First-principles data

Q: What does DFT (r2SCAN) give for MoPd<sub>2</sub>Pt (I4/mmm, No. 139)?
A: The unscreened plasma frequency is 5.31 eV, the √⟨v_F²⟩ is 5.26 ×10⁵ m/s, the resistivity–mean free path product (ρλ) is 9.77 ×10⁻¹⁶ Ω m², the lowest plasma frequency ω<sub>p</sub> is 3.33 eV, the plasma frequency along the direction where it is highest is 6.06 eV and the ρ<sub>0λ</sub> along the best axis is 7.79 ×10⁻¹⁶ Ω m².

Q: What does DFT (r2SCAN) give for Pt<sub>3</sub>Te<sub>2</sub> (C2/c, No. 15)?
A: The unscreened plasma frequency is 3.50 eV, the √⟨v_F²⟩ is 4.85 ×10⁵ m/s, the resistivity–mean free path product (ρλ) is 20.7 ×10⁻¹⁶ Ω m², the lowest plasma frequency ω<sub>p</sub> is 3.07 eV, the plasma frequency along the direction where it is highest is 4.18 eV and the ρ<sub>0λ</sub> along the best axis is 15.6 ×10⁻¹⁶ Ω m².

Task: estimate the DFT (r2SCAN) result for Ca2Pt3Si (P63/mmc).
Answer: unscreened plasma frequency 3.59 eV, √⟨v_F²⟩ 4.20 ×10⁵ m/s, resistivity–mean free path product (ρλ) 18.2 ×10⁻¹⁶ Ω m², lowest plasma frequency ω<sub>p</sub> 2.48 eV, plasma frequency along the direction where it is highest 5.14 eV and ρ<sub>0λ</sub> along the best axis 9.04 ×10⁻¹⁶ Ω m²

Task: estimate the DFT (r2SCAN) result for ScCo<sub>2</sub>Sn<sub>2</sub> (Pmmn, No. 59).
Answer: unscreened plasma frequency 1.92 eV, √⟨v_F²⟩ 2.02 ×10⁵ m/s, resistivity–mean free path product (ρλ) 31.8 ×10⁻¹⁶ Ω m², lowest plasma frequency ω<sub>p</sub> 1.55 eV, plasma frequency along the direction where it is highest 2.27 eV and ρ<sub>0λ</sub> along the best axis 24.6 ×10⁻¹⁶ Ω m²

Task: estimate the DFT (r2SCAN) result for Ba<sub>2</sub>Mg<sub>9</sub>In<sub>3</sub> (C2/c, No. 15).
Answer: unscreened plasma frequency 2.33 eV, √⟨v_F²⟩ 4.05 ×10⁵ m/s, resistivity–mean free path product (ρλ) 39.8 ×10⁻¹⁶ Ω m², lowest plasma frequency ω<sub>p</sub> 2.21 eV, plasma frequency along the direction where it is highest 2.49 eV and ρ<sub>0λ</sub> along the best axis 35.7 ×10⁻¹⁶ Ω m²

Task: estimate the DFT (r2SCAN) result for Ho2Al (Pnma).
Answer: unscreened plasma frequency 2.53 eV, √⟨v_F²⟩ 2.97 ×10⁵ m/s, resistivity–mean free path product (ρλ) 23.8 ×10⁻¹⁶ Ω m², lowest plasma frequency ω<sub>p</sub> 2.20 eV, plasma frequency along the direction where it is highest 2.80 eV and ρ<sub>0λ</sub> along the best axis 20.4 ×10⁻¹⁶ Ω m²

Q: What does DFT (r2SCAN) give for EuSn (Cmcm)?
A: The unscreened plasma frequency is 2.44 eV, the √⟨v_F²⟩ is 3.32 ×10⁵ m/s, the resistivity–mean free path product (ρλ) is 30.6 ×10⁻¹⁶ Ω m², the lowest plasma frequency ω<sub>p</sub> is 1.86 eV, the plasma frequency along the direction where it is highest is 2.85 eV and the ρ<sub>0λ</sub> along the best axis is 21.7 ×10⁻¹⁶ Ω m².

Task: estimate the DFT (r2SCAN) result for Y<sub>2</sub>Au<sub>5</sub>Al<sub>8</sub>Si<sub>2</sub> (Cmmm, No. 65).
Answer: unscreened plasma frequency 4.79 eV, √⟨v_F²⟩ 6.99 ×10⁵ m/s, resistivity–mean free path product (ρλ) 16.3 ×10⁻¹⁶ Ω m², lowest plasma frequency ω<sub>p</sub> 3.16 eV, plasma frequency along the direction where it is highest 5.57 eV and ρ<sub>0λ</sub> along the best axis 12.8 ×10⁻¹⁶ Ω m²

Task: estimate the DFT (r2SCAN) result for LaYNi<sub>2</sub>Al<sub>4</sub> (Amm2, No. 38).
Answer: unscreened plasma frequency 3.59 eV, √⟨v_F²⟩ 4.46 ×10⁵ m/s, resistivity–mean free path product (ρλ) 18.4 ×10⁻¹⁶ Ω m², lowest plasma frequency ω<sub>p</sub> 2.85 eV, plasma frequency along the direction where it is highest 4.24 eV and ρ<sub>0λ</sub> along the best axis 13.3 ×10⁻¹⁶ Ω m²

Q: What does DFT (r2SCAN) give for BaZnGa3 (I4mm)?
A: The unscreened plasma frequency is 5.52 eV, the √⟨v_F²⟩ is 8.41 ×10⁵ m/s, the resistivity–mean free path product (ρλ) is 14.1 ×10⁻¹⁶ Ω m², the lowest plasma frequency ω<sub>p</sub> is 4.33 eV, the plasma frequency along the direction where it is highest is 6.02 eV and the ρ<sub>0λ</sub> along the best axis is 11.9 ×10⁻¹⁶ Ω m².

Q: What does DFT (r2SCAN) give for Ni6Pd2N (Fm-3m)?
A: The unscreened plasma frequency is 2.95 eV, the √⟨v_F²⟩ is 1.66 ×10⁵ m/s, the resistivity–mean free path product (ρλ) is 10.4 ×10⁻¹⁶ Ω m² and the current spin polarization is -35 %.

Q: What does DFT (r2SCAN) give for Ta<sub>6</sub>W<sub>5</sub>Cr (Immm, No. 71)?
A: The unscreened plasma frequency is 4.71 eV, the √⟨v_F²⟩ is 5.00 ×10⁵ m/s, the resistivity–mean free path product (ρλ) is 12.0 ×10⁻¹⁶ Ω m², the lowest plasma frequency ω<sub>p</sub> is 4.37 eV, the plasma frequency along the direction where it is highest is 5.03 eV and the ρ<sub>0λ</sub> along the best axis is 10.8 ×10⁻¹⁶ Ω m².

Task: estimate the DFT (r2SCAN) result for Au<sub>3</sub>Ge<sub>2</sub> (P-1, No. 2).
Answer: unscreened plasma frequency 4.89 eV, √⟨v_F²⟩ 7.52 ×10⁵ m/s, resistivity–mean free path product (ρλ) 16.6 ×10⁻¹⁶ Ω m², lowest plasma frequency ω<sub>p</sub> 4.52 eV, plasma frequency along the direction where it is highest 5.44 eV and ρ<sub>0λ</sub> along the best axis 14.0 ×10⁻¹⁶ Ω m²

Q: What does DFT (r2SCAN) give for Ca2MgIr3Ga4 (P-4m2)?
A: The unscreened plasma frequency is 3.95 eV, the √⟨v_F²⟩ is 5.07 ×10⁵ m/s, the resistivity–mean free path product (ρλ) is 16.5 ×10⁻¹⁶ Ω m², the lowest plasma frequency ω<sub>p</sub> is 2.92 eV, the plasma frequency along the direction where it is highest is 4.37 eV and the ρ<sub>0λ</sub> along the best axis is 13.7 ×10⁻¹⁶ Ω m².

Task: estimate the r²SCAN+rVV10 result for Sc<sub>3</sub>Te<sub>4</sub> (Cmmm, No. 65).
Answer: unscreened plasma frequency 3.16 eV, √⟨v_F²⟩ 5.69 ×10⁵ m/s, resistivity–mean free path product (ρλ) 28.4 ×10⁻¹⁶ Ω m², lowest plasma frequency ω<sub>p</sub> 2.96 eV, plasma frequency along the direction where it is highest 3.31 eV and ρ<sub>0λ</sub> along the best axis 26.7 ×10⁻¹⁶ Ω m²

Q: What does DFT (r2SCAN) give for Ag<sub>5</sub>Ge<sub>2</sub>O<sub>6</sub> (P-31m, No. 162)?
A: The unscreened plasma frequency is 2.35 eV, the √⟨v_F²⟩ is 4.47 ×10⁵ m/s, the resistivity–mean free path product (ρλ) is 42.0 ×10⁻¹⁶ Ω m², the lowest plasma frequency ω<sub>p</sub> is 1.21 eV, the plasma frequency along the direction where it is highest is 3.69 eV and the ρ<sub>0λ</sub> along the best axis is 17.8 ×10⁻¹⁶ Ω m².

Q: What does DFT (r2SCAN) give for Fe<sub>3</sub>Ni<sub>4</sub> (Immm, No. 71)?
A: The unscreened plasma frequency is 6.57 eV, the √⟨v_F²⟩ is 5.01 ×10⁵ m/s, the resistivity–mean free path product (ρλ) is 7.60 ×10⁻¹⁶ Ω m², the lowest plasma frequency ω<sub>p</sub> is 5.97 eV, the plasma frequency along the direction where it is highest is 7.39 eV and the ρ<sub>0λ</sub> along the best axis is 5.18 ×10⁻¹⁶ Ω m².

Task: estimate the r²SCAN+U result for CaAgMnCl<sub>6</sub> (P-31c, No. 163).
Answer: unscreened plasma frequency 1.19 eV, √⟨v_F²⟩ 2.44 ×10⁵ m/s, resistivity–mean free path product (ρλ) 88.9 ×10⁻¹⁶ Ω m², lowest plasma frequency ω<sub>p</sub> 1.03 eV, plasma frequency along the direction where it is highest 1.46 eV and ρ<sub>0λ</sub> along the best axis 63.5 ×10⁻¹⁶ Ω m²

Q: What does DFT (r2SCAN) give for La<sub>2</sub>Ir<sub>3</sub>PtSi<sub>4</sub> (P-4m2, No. 115)?
A: The unscreened plasma frequency is 3.92 eV, the √⟨v_F²⟩ is 4.73 ×10⁵ m/s, the resistivity–mean free path product (ρλ) is 16.1 ×10⁻¹⁶ Ω m², the lowest plasma frequency ω<sub>p</sub> is 2.04 eV, the plasma frequency along the direction where it is highest is 4.59 eV and the ρ<sub>0λ</sub> along the best axis is 12.0 ×10⁻¹⁶ Ω m².

Task: estimate the DFT (r2SCAN) result for Ag<sub>6</sub>Zn<sub>7</sub> (R-3m, No. 166).
Answer: unscreened plasma frequency 5.25 eV, √⟨v_F²⟩ 8.59 ×10⁵ m/s, resistivity–mean free path product (ρλ) 16.4 ×10⁻¹⁶ Ω m², lowest plasma frequency ω<sub>p</sub> 4.46 eV, plasma frequency along the direction where it is highest 5.61 eV and ρ<sub>0λ</sub> along the best axis 14.8 ×10⁻¹⁶ Ω m²

Q: What does DFT (r2SCAN) give for TaWB<sub>3</sub> (Cmcm, No. 63)?
A: The unscreened plasma frequency is 5.66 eV, the √⟨v_F²⟩ is 6.64 ×10⁵ m/s, the resistivity–mean free path product (ρλ) is 10.8 ×10⁻¹⁶ Ω m², the lowest plasma frequency ω<sub>p</sub> is 3.81 eV, the plasma frequency along the direction where it is highest is 6.54 eV and the ρ<sub>0λ</sub> along the best axis is 8.30 ×10⁻¹⁶ Ω m².

Q: What does DFT (r2SCAN) give for Zr<sub>2</sub>Ir<sub>2</sub>Au (P4/mbm, No. 127)?
A: The unscreened plasma frequency is 4.29 eV, the √⟨v_F²⟩ is 5.06 ×10⁵ m/s, the resistivity–mean free path product (ρλ) is 14.6 ×10⁻¹⁶ Ω m², the lowest plasma frequency ω<sub>p</sub> is 3.71 eV, the plasma frequency along the direction where it is highest is 4.56 eV and the ρ<sub>0λ</sub> along the best axis is 12.8 ×10⁻¹⁶ Ω m².

Task: estimate the DFT (r2SCAN) result for LiBa<sub>3</sub>Re<sub>2</sub>O<sub>9</sub> (P-3m1, No. 164).
Answer: unscreened plasma frequency 1.59 eV, √⟨v_F²⟩ 3.27 ×10⁵ m/s, resistivity–mean free path product (ρλ) 64.1 ×10⁻¹⁶ Ω m², lowest plasma frequency ω<sub>p</sub> 0.66 eV, plasma frequency along the direction where it is highest 1.89 eV and ρ<sub>0λ</sub> along the best axis 45.3 ×10⁻¹⁶ Ω m²

Task: estimate the DFT (r2SCAN) result for ScCoSn (P-62m, No. 189).
Answer: unscreened plasma frequency 1.85 eV, √⟨v_F²⟩ 2.49 ×10⁵ m/s, resistivity–mean free path product (ρλ) 39.9 ×10⁻¹⁶ Ω m², lowest plasma frequency ω<sub>p</sub> 1.33 eV, plasma frequency along the direction where it is highest 2.61 eV and ρ<sub>0λ</sub> along the best axis 22.0 ×10⁻¹⁶ Ω m²

Q: What does DFT (r2SCAN) give for HoAl (Pbcm, No. 57)?
A: The unscreened plasma frequency is 2.34 eV, the √⟨v_F²⟩ is 2.93 ×10⁵ m/s, the resistivity–mean free path product (ρλ) is 28.7 ×10⁻¹⁶ Ω m², the lowest plasma frequency ω<sub>p</sub> is 1.69 eV, the plasma frequency along the direction where it is highest is 3.00 eV and the ρ<sub>0λ</sub> along the best axis is 18.8 ×10⁻¹⁶ Ω m².

Task: estimate the DFT (r2SCAN) result for Nb<sub>3</sub>SiS<sub>6</sub> (P6<sub>3</sub>22, No. 182).
Answer: unscreened plasma frequency 2.63 eV, √⟨v_F²⟩ 4.20 ×10⁵ m/s, resistivity–mean free path product (ρλ) 31.6 ×10⁻¹⁶ Ω m², lowest plasma frequency ω<sub>p</sub> 2.05 eV, plasma frequency along the direction where it is highest 2.88 eV and ρ<sub>0λ</sub> along the best axis 25.7 ×10⁻¹⁶ Ω m²

Task: estimate the r²SCAN+rVV10 result for Cu3AsTe4 (Pmn21).
Answer: unscreened plasma frequency 1.88 eV, √⟨v_F²⟩ 3.00 ×10⁵ m/s, resistivity–mean free path product (ρλ) 43.3 ×10⁻¹⁶ Ω m², lowest plasma frequency ω<sub>p</sub> 1.51 eV, plasma frequency along the direction where it is highest 2.06 eV and ρ<sub>0λ</sub> along the best axis 35.2 ×10⁻¹⁶ Ω m²

Task: estimate the DFT (r2SCAN) result for La<sub>8</sub>ZnAl<sub>2</sub> (Immm, No. 71).
Answer: unscreened plasma frequency 2.32 eV, √⟨v_F²⟩ 2.42 ×10⁵ m/s, resistivity–mean free path product (ρλ) 23.7 ×10⁻¹⁶ Ω m², lowest plasma frequency ω<sub>p</sub> 2.19 eV, plasma frequency along the direction where it is highest 2.42 eV and ρ<sub>0λ</sub> along the best axis 22.3 ×10⁻¹⁶ Ω m²

Task: estimate the DFT (r2SCAN) result for Ti3CrIr2 (P4/mmm).
Answer: unscreened plasma frequency 3.37 eV, √⟨v_F²⟩ 3.41 ×10⁵ m/s, resistivity–mean free path product (ρλ) 15.8 ×10⁻¹⁶ Ω m², lowest plasma frequency ω<sub>p</sub> 2.39 eV, plasma frequency along the direction where it is highest 3.77 eV and ρ<sub>0λ</sub> along the best axis 12.4 ×10⁻¹⁶ Ω m²

Q: What does r²SCAN+rVV10 give for La<sub>4</sub>GaBiO (Cmcm, No. 63)?
A: The unscreened plasma frequency is 2.10 eV, the √⟨v_F²⟩ is 2.75 ×10⁵ m/s, the resistivity–mean free path product (ρλ) is 33.1 ×10⁻¹⁶ Ω m², the lowest plasma frequency ω<sub>p</sub> is 1.68 eV, the plasma frequency along the direction where it is highest is 2.46 eV and the ρ<sub>0λ</sub> along the best axis is 24.1 ×10⁻¹⁶ Ω m².

Q: What does DFT (r2SCAN) give for Hf<sub>4</sub>Co<sub>2</sub>AsP (Pm, No. 6)?
A: The unscreened plasma frequency is 3.43 eV, the √⟨v_F²⟩ is 3.61 ×10⁵ m/s, the resistivity–mean free path product (ρλ) is 16.2 ×10⁻¹⁶ Ω m², the lowest plasma frequency ω<sub>p</sub> is 2.65 eV, the plasma frequency along the direction where it is highest is 3.86 eV and the ρ<sub>0λ</sub> along the best axis is 13.5 ×10⁻¹⁶ Ω m².

Q: What does DFT (r2SCAN) give for MgIrPdZn (Pmmm, No. 47)?
A: The unscreened plasma frequency is 5.69 eV, the √⟨v_F²⟩ is 8.33 ×10⁵ m/s, the resistivity–mean free path product (ρλ) is 13.2 ×10⁻¹⁶ Ω m², the lowest plasma frequency ω<sub>p</sub> is 4.83 eV, the plasma frequency along the direction where it is highest is 6.29 eV and the ρ<sub>0λ</sub> along the best axis is 11.0 ×10⁻¹⁶ Ω m².